When a neutral Zr-on-Al antisite (14-fold site) in ZrFe4Al8 (space group C2/m) (26-atom cell, from the pure elements) is calculated with GGA-PBEsol (remark: doubtful: it relaxed to a cell whose proportions differ from the given one's by over 8%), the defect formation energy is 0.51 eV. We ran r2SCAN meta-GGA on CaTiSb2 (space group R3m) and found that its density of states within about 0.4 eV of the Fermi level is 0.451 states/eV per atom. We ran GGA-PBEsol on Cu substituting for Ir in Ba6IrPt2 (space group R-3) (1 in 4) and found that its density of states within about 0.4 eV of the Fermi level is 0.667 states/eV per atom. When the (001) surface of Cs2VF4 (space group I4/mmm) (21.9 Å film) is calculated with r2SCAN+D3(BJ)-ATM (remark: not the ground state), the surface energy is 0.18 J/m2. When a neutral vacancy on the radium sublattice in O4Ra2Zr (space group I4/mmm, No. 139) (cell size N_atoms = 35) is calculated with optB86b-vdW, the net spin moment of the cell is 2 μB and the largest spin moment on one atom is 0.157 μB. We ran GGA-PBEsol on CrHfIrTi (space group I4/mmm, No. 139) and found that its Poisson's ratio (Hill average) is 0.312, its longitudinal speed of sound in a polycrystal is 4.742 km/s, its transverse speed of sound in a polycrystal is 2.481 km/s and its elastic Debye temperature is 333.7 K. We ran GGA-PBEsol on the Fe7Mn(010) surface (space group Cmmm, No. 65) (9.8 Å thick layer) (remark: doubtful) and found that its work function is 4.95 eV. When RhNiCuZn (space group F-43m) is calculated with vdW-DF-cx, the density of states within about 0.2 eV of the Fermi level is 1.352 states/eV per atom and the mean Fermi velocity is 2.137 10⁵ m/s. We ran r2SCAN meta-GGA on zirconium substituting for titanium in ordered Hf0.75Ti0.25As (space group P3m1, No. 156) (substituted fraction x = 1/4) and found that its lattice constant a is 3.771 Å, its lattice constant c is 12.59 Å, its mean distance from the doped site to its 6 nearest neighbours is 2.692 Å and its change in volume per atom is 1.101 %. When a sheet of VCdI4 (space group C2/m) (2 layers) is calculated with rVV10, the cleavage energy is 0.29 J/m2. We ran GGA-PBEsol on Al4CoNi2Pt (space group P4mm, No. 99) and found that its density of states within about 0.2 eV of the Fermi level is 0.424 states/eV per atom, its spin polarisation near the Fermi level is 12.20 %, its shear modulus (Hill average) is 66.44 GPa, its Young's modulus (Hill average) is 177.8 GPa, its elastic constant C11 is 215.6 GPa and its elastic constant C12 is 161.0 GPa. We ran r2SCAN meta-GGA on a neutral vacancy on the sulfur sublattice (site 3 of 3) in S5Se3Sn3W (space group Cm, No. 8) (cell size N_atoms = 24) and found that its density of states within about 0.4 eV of the Fermi level is 0.065 states/eV per atom. We ran r2SCAN meta-GGA on Ni substituting for Zn in RhZnSn (space group F-43m) (1 in 8) and found that its lattice constant a is 6.058 Å, its mean distance from the doped site to its 4 nearest neighbours is 2.589 Å and its change in volume per atom is -0.839 %. When the CuK2S4V(100) surface (space group Fddd, No. 70) (4.0 Å thick layer) is calculated with HSE06 hybrid DFT (remark: doubtful: it includes the strain energy of another functional's geometry), the surface energy is 0.73 J/m2. We ran HSE06 hybrid DFT on Zr3Nb2MoN6 (space group P-6m2) and found that its density of states within about 0.4 eV of the Fermi level is 0.332 states/eV per atom. When the AgCu5Zn4(110) surface (space group P4/mmm, No. 123) (8.3 Å thick layer) is calculated with r2SCAN meta-GGA (remark: doubtful: the cells may differ in a second way, such as a distortion that only some of them made, so their differences needn't come from the stated change), the work function is 4.51 eV. We ran HSE06 hybrid DFT on tin substituting for gallium (site 1 of 4) in As5Ga6P (space group Pmm2, No. 25) (substituted fraction x = 1/24) and found that its calculated widest gap near the Fermi level is 1.242 eV and its calculated gap between filled and empty levels is 0.000 eV. We ran MACE-MPA-0 (machine-learned potential) on yttrium(III) phosphate (space group P6_222, No. 180) and found that its energy of formation is -3.00 eV/atom. When a neutral vacancy on the cesium sublattice in Cs2Hg3Se4 (space group C2/m, No. 12) (36 atoms per supercell, pure elements as reference) is calculated with GGA-PBEsol, the defect formation energy is 2.93 eV. We ran r2SCAN meta-GGA on AuP4Sn5 (space group I4/mmm, No. 139) (remark: without LO-TO splitting) and found that its top optical phonon is 255 cm-1. When CoCuMoRh (space group I-4m2, No. 119) is calculated with SevenNet-l3i5 (machine-learned potential), the bulk modulus is 218 GPa. We ran EAM (force field) on PtNi2Cu3 (space group R-3m) and found that its bulk modulus is 170 GPa. When a neutral sulfur-on-selenium antisite defect (site 2 of 2) in In3SSe2 (space group C2/m, No. 12) (36 atoms per supercell, pure elements as reference) is calculated with HSE06+D3(BJ) (remark: doubtful: it includes the strain energy of another functional's geometry), the defect formation energy is -0.14 eV. When HfZr2NbN4 (space group P2/m) is calculated with HSE06 hybrid DFT, the density of states within about 0.4 eV of the Fermi level is 0.306 states/eV per atom.